Calculated properties

transition-state theory on r2SCAN+rVV10 run on amorphous MoO₃ with 4.1 × 10¹⁴ OH/cm² (model of Mo native oxide), reaction Ru(EtCp)2 → C14H17Ru* + H* (by C-H scission; Ru(EtCp)2 = bis(ethylcyclopentadienyl)ruthenium), supercell area 1.46 nm², p_gas = 10 Pa (remark: this method missed its lab check on sticking probabilities; a lower path may exist; an electron probably moves on adsorption; its electronic state is in doubt; one patch of a glass that a learned potential made; the adsorbed molecule is an ion; with estimated vibrations) finished: log10 of the prefactor of the reaction from the adsorbed state in s⁻¹ (250 °C) = 12.0, log10 of the rate constant of the reaction from the adsorbed state in s⁻¹ (250 °C) = -2.5
DFT (r2SCAN) run on amorphous InGaZnO4 (cooled at 270 K/ps), O atom (bonded to 3 In and 1 Ga; 2.61 Å from the defect) at interstitial H (charge +1; as a hydroxyl; nearest metals Ga at 2.4 Å, Zn at 2.6 Å, Ga at 2.6 Å, In at 2.7 Å and In at 2.7 Å) (remark: such values missed their lab check; a learned potential made the glass) finished: quadrupole coupling C_Q of ¹⁷O = -2.47 MHz, field-gradient asymmetry η = 0.67
r2SCAN-D4//ωB97X-D3(BJ) run on electron-induced heterolytic cleavage TiCl₃(NC₄H₈) → TiCl₂(NC₄H₈)⁺ + Cl⁻ in the gas phase, ligand: pyrrolidino (remark: not checked against measurements) finished: thermochemical threshold energy at 0 K = 8.02 eV
rev-vdW-DF2 run on clean Ta(110), ordered monolayer of the phosphonic acid C10H6F17O3P (R-PO(OH)2 → RPO3H* + ½ H2, R = 1H,1H,2H,2H-perfluorodecyl), grafting density 3.72 molecules/nm², 2 per simulation cell (remark: this kind of calculation missed its lab check) finished: monolayer thickness (from the uncoated surface's top atom to the molecules', not counting H) = 16.0 Å
ωB97X-D3(BJ) run on gaseous c-C4F8O, name: octafluorotetrahydrofuran finished: Hirshfeld charge on each F atom = -0.08 e, least positive Hirshfeld charge on one C atom = 0.14 e, most positive Hirshfeld charge on one C atom = 0.21 e, Hirshfeld charge on the O atom = -0.15 e
scalar-relativistic r2SCAN run on an isolated pair of neutral Si and Ti atoms, lowest electronic state found finished: highest occupied orbital energy (0.15 Å apart) = -5.30 eV, highest occupied orbital energy (0.2 Å apart) = -4.76 eV, highest occupied orbital energy (0.25 Å apart) = -4.18 eV, highest occupied orbital energy (0.3 Å apart) = -3.77 eV, highest occupied orbital energy (0.35 Å apart) = -3.02 eV, highest occupied orbital energy (0.4 Å apart) = -3.38 eV
DFT (LDA) run on wurtzite GaN alloyed with Zn and Hf at 16.7% and 16.7% of the cation sites, respectively, (0001) film, +2% epitaxial strain, one Ga₃₂Zn₈Hf₈N₄₈ SQS supercell, single-domain state (remark: not checked against measurements) finished: piezoelectric constant e33 = 2.41 C/m², piezoelectric constant e31 = -0.38 C/m², piezoelectric constant e15 = -0.19 C/m², piezoelectric constant e31,f of a clamped film = -1.54 C/m²
transition-state theory on r2SCAN+rVV10 run on a-Ta₂O₅ (4.7 OH/nm²), reaction [C4H9O3P]H* + HfCl4 → [C4H9O3P]HfCl3* + HCl at a full inhibitor layer of butylphosphonic acid (bound by BuPO3H2 + OH* → PC4H10O3* + H2O; 4.7 per nm²), supercell area 1.27 nm², p_gas = 10 Pa (remark: not checked against measurements; one patch of a glass that a learned potential made; the slab has a lower form; with estimated vibrations) finished: Arrhenius activation energy of the reaction from the adsorbed state (250 °C) = 0.74 eV, log10 of the prefactor of the reaction from the adsorbed state in s⁻¹ (250 °C) = 11.4, log10 of the rate constant of the reaction from the adsorbed state in s⁻¹ (250 °C) = 4.3, log10 of the reaction probability per collision (250 °C) = -8.5
r2SCAN molecular dynamics run on Si(100)-(2×1) with Cl-saturated dimers (1 Cl on each dimer Si), one impact of a neutral 35 eV Ar atom, incident along the normal, aimed at a point 0.1 Å from the highest Si atom, on a line that passes 0.75 Å from Cl 1.9 Å above the top and 0.10 Å from Si at the top, slab at 0 K, at the moment of the greatest force on the projectile (remark: one trajectory, not a mean) finished: force on the projectile = 35.8 eV/Å, distance from the projectile to the nearest Cl atom = 1.58 Å, depth of the projectile (below the host's highest atom, negative above it) = -3.07 Å, kinetic energy of the projectile = 16.19 eV
r2SCAN-D4//ωB97X-D3(BJ) run on gas-phase ion-pair formation e⁻ + Ru(dmbd)(CO)2 → Ru(CO)2⁻ + dmbd⁺ + e⁻, dmbd: 2,3-dimethylbutadiene (remark: not checked against measurements) finished: thermochemical threshold energy at 0 K = 9.51 eV
LC-ωPBE-D3(BJ)/SMD//B3LYP-D4 run on aqueous etch step in which HF cleaves the Si-O bond of Si(OH)₂-O in the ring cluster Si(OH)₂O(SiH₂O)₂ used to model strained SiO₂, associative attack at 1 molar etchant, with 3 more water molecules included explicitly (remark: this method missed its lab check) finished: Gibbs energy of the reactant complex relative to the separated reactants (25 °C) = 19.5 kJ/mol, Gibbs energy of the first transition state relative to the separated reactants (Si-F forms and 2 H transfers, 25 °C) = 52.7 kJ/mol, Gibbs energy of the intermediate relative to the separated reactants (adduct, 25 °C) = 49.9 kJ/mol, Gibbs energy of the product complex relative to the separated reactants (25 °C) = 3.6 kJ/mol
HSE06 on r2SCAN geometries run on amorphous In-Ga-Zn oxide (In:Ga:Zn = 3:1:1), O atom (bonded to 4 In; 3.61 Å from the defect) at an O vacancy holding two H (charge +2; as one H on metal and a hydroxyl; the missing O was bonded to 2 In and 2 Zn; nearest metals In at 2.0 Å, Zn at 2.2 Å, In at 2.4 Å, Zn at 2.7 Å and Zn at 3.1 Å) (remark: such values missed their lab check; a learned potential made the glass) finished: quadrupole coupling C_Q of ¹⁷O = 2.36 MHz
r2SCAN + SOC run on L21 Cu₂ZrAl (remark: not checked against measurements) finished: electron-phonon coupling constant λ = 0.384, transport electron-phonon coupling constant λ_tr = 0.453, logarithmic average phonon energy ω_log = 12.3 meV
r2SCAN+rVV10 run on Si(001)-2x1:Cl, neutral C atom on Si's site, periodic surface cell, 2.36 nm² finished: mean length of the C atom's bonds to the host (in the top atomic layer) = 1.98 Å, mean length of the C atom's bonds to the host (in the second atomic layer) = 1.98 Å, mean length of the C atom's bonds to the host (in the third atomic layer (between the dimer rows)) = 2.02 Å, mean length of the C atom's bonds to the host (in the third atomic layer (under a dimer row)) = 1.98 Å, mean length of the C atom's bonds to the host (in the fourth atomic layer (between the dimer rows)) = 2.02 Å, mean length of the C atom's bonds to the host (in the fourth atomic layer (under a dimer row)) = 1.98 Å
optB88-vdW//r2SCAN+rVV10 run on clean W(110), reaction Hf(MeCp)2Me(OMe) → C14H19HfO* + H* (by C-H scission; Hf(MeCp)2Me(OMe) = methoxo(methyl)bis(methylcyclopentadienyl)hafnium) at a full inhibitor layer of butanal (bound by butanal → C4H7O* + ½ H2; 4.0 per nm²), simulation cell cross-section 1.48 nm² (remark: not checked against measurements; a product has no bond to the surface, and might desorb) finished: reaction energy (from the separated reactants to the adsorbed products) = 0.21 eV
HSE06 ΔSCF run on SiO₂-covered Si(001) strained by 1.5% in biaxial compression, Si atom (bonded to 4 O at 1.59 to 1.61 Å; 6.1 Å into the amorphous SiO2 from the interface) in a stack (remark: atoms' shifts narrowly missed their lab check; one small model of the interface; the frozen core made Si's shifts 12% too large in test molecules; includes this model's interface dipole) finished: core-level Si 2p binding-energy shift (relative to the mean line inside the Si) = 4.04 eV
DFT (PBEsol) run on wurtzite ZnO doped with 16.7% Ca on the cation sites, zero stress, one Zn₄₀Ca₈O₄₈ special quasirandom structure (SQS) (remark: the same calculation in r2SCAN+rVV10 missed its lab check) finished: optical permittivity perpendicular to c = 4.59, optical permittivity along c = 4.66
hybrid DFT (HSE06) run on stack of orthorhombic HfO2(100) on amorphous Al2O3, interface number 1 (remark: one small model of the interface; this method missed its lab check) finished: valence band offset (VBM of orthorhombic HfO2 less that of amorphous Al2O3) = -0.34 eV, conduction band offset (CBM of amorphous Al2O3 less that of orthorhombic HfO2) = -0.25 eV
DFT (r2SCAN) run on P at the Mo Σ3 (112) symmetric tilt GB with [11̄0] tilt axis (bcc), most favorable segregation site, 1 solute per 0.73 nm² finished: shortest P-Mo distance from the solute = 2.58 Å, Bader charge of the P solute = -1.05 e, Voronoi volume of the P solute = 15.3 Å³
r2SCAN ΔSCF on r2SCAN+rVV10 geometries run on Ir(111), with a quarter layer of O in fcc hollows (2×2), O atom (bonded to C; O-C 1.20 Å) of intact adsorbed CoCp(CO)2, coverage 0.98 per nm² (remark: its lab check passed, but had no case like this; partly dissociated, with a bond stretched by over 18%; at best metastable, as a reacted form is lower; a bond of the surface opens) finished: core-level O 1s binding energy (from the Fermi level, calibrated to one measured line) = 529.86 eV
ωB97M-V//ωB97X-D3(BJ) run on gas-phase dissociation GaMe3(NH3)⁺ → GaMe3 + NH3⁺ (remark: not checked against measurements) finished: dissociation energy at 0 K = 2.96 eV
HSE06 ΔSCF on r2SCAN+rVV10 geometries run on a-SiO₂ (4.1 OH/nm²), surface O atom (bonded to Si, and to Hf of the adsorbate; 0.5 Å below the adsorbate-free surface's top heavy atom; one of 2 alike) beside the adsorbed product of the step O-H* + O-HfCl3* → (O)2HfCl2* + HCl (earlier: HfCl4 binds at O-H and loses Cl as HCl), adsorbed at an areal density of 0.69/nm² (remark: its lab check passed, but had no case like this; one small patch, and a learned potential made the glass; the surface is metastable, as it has a lower form; the product may have lower forms) finished: core-level O 1s binding energy (from the vacuum level of the adsorbate-free surface, calibrated to one measured line) = 537.58 eV, core-level O 1s binding-energy shift (relative to the substrate's own line) = -0.59 eV
ωB97X-D3(BJ) run on gas-phase protolysis RuCp2 + N2H4 → Ru(NH2NH)Cp + CpH finished: reaction entropy at 298 K and 1 bar = 50.3 J/(mol K), zero-point contribution to the reaction enthalpy = -6.5 kJ/mol
rev-vdW-DF2 run on reaction Ru(EtCp)2* + O* → Ru(cyclo[C(CHCH3)CHCHCHCH])(EtCp)* + OH* on Ru(0001) precovered with 7.5 O per nm², cell cross-section 1.59 nm^2 (remark: this method missed its lab check on clean surfaces' barriers) finished: activation barrier from the separately adsorbed reactants = 1.55 eV